crystal; symmetry; case; theory; remark; result
Li2Ba2BiSb; Imma; +1% biaxial strain in the (001) plane; DFT-HSE06; -; "longest distance from Bi to its first shell of neighbours 3.005 Å; strain normal to the (001) plane -0.801 %"
BiLuLa3Sb3; No. 38; -0.75% biaxial strain in the (001) plane; DFT-r2SCAN; -; "longest distance from Bi to its first shell of neighbours 3.332 Å; strain normal to the (001) plane 0.536 %"
bismuth bromide (BiBr3); No. 14; -0.5% uniaxial strain along [010]; rev-vdW-DF2; -; "longest distance from Bi to its first shell of neighbours 2.897 Å; mean transverse strain 0.146 %"
parkerite-type Bi2Pd3Se2; -; -1.5% uniaxial strain along [001]; DFT-r2SCAN; -; "longest distance from Bi to its first shell of neighbours 3.067 Å; mean transverse strain 0.562 %"
Bi2AgS3Cl; No. 11; +2% biaxial strain in the (001) plane; DFT-PBEsol; -; "longest distance from Bi to its first shell of neighbours 3.257 Å; strain normal to the (001) plane -2.287 %"
CsBi4Te6; C2/m; -1% biaxial strain in the (100) plane; DFT-HSE06; -; "longest distance from Bi to its first shell of neighbours 3.561 Å; strain normal to the (100) plane 0.531 %"
monoclinic barium bismuthate; No. 12; +1.5% uniaxial strain along [001]; DFT-r2SCAN; -; "longest distance from Bi to its first shell of neighbours 2.311 Å; mean transverse strain -0.477 %"
FeBi2O6; Pnnm; at 10 GPa; DFT-r2SCAN; -; "longest distance from Bi to its first shell of neighbours 2.238 Å; change in volume -11.48 %"
BiAuCs2; No. 63; -; DFT-HSE06; -; longest distance from Bi to its first shell of neighbours 2.747 Å
Bi2Sb2STe5; P2/m; +1% biaxial strain in the (001) plane; HSE06+D3; -; "longest distance from Bi to its first shell of neighbours 3.179 Å; strain normal to the (001) plane -1.043 %"
BiAs3Se6; No. 11; +1.5% biaxial strain in the (001) plane; DFT-HSE06; doubtful: two programs disagree under PBEsol; longest distance from Bi to its first shell of neighbours 3.850 Å
Bi2RuO6; No. 12; +0.8% biaxial strain in the (100) plane; DFT-r2SCAN; -; "longest distance from Bi to its first shell of neighbours 2.697 Å; strain normal to the (100) plane -0.998 %"
Bi3Sn2Au6Sb; No. 38; -1.6% uniaxial strain along [001]; DFT-r2SCAN; -; "longest distance from Bi to its first shell of neighbours 3.047 Å; mean transverse strain 0.273 %"
bismuth disulfide (BiS2); No. 12; -0.8% uniaxial strain along [001]; r2SCAN+D3(BJ); -; "longest distance from Bi to its first shell of neighbours 3.399 Å; mean transverse strain 0.112 %"
bismuth telluride (Bi2Te3); No. 43; -; DFT-PBEsol; -; longest distance from Bi to its first shell of neighbours 3.309 Å
Bi2Sc6SbTe3; No. 12; -1.5% biaxial strain in the (001) plane; DFT-r2SCAN; -; "longest distance from Bi to its first shell of neighbours 2.950 Å; strain normal to the (001) plane 1.486 %"